Simulation summary

[PET-OMat-S (machine-learned potential)] BaZnGe3 [I4mm]: energy of formation = -0.3 eV per atom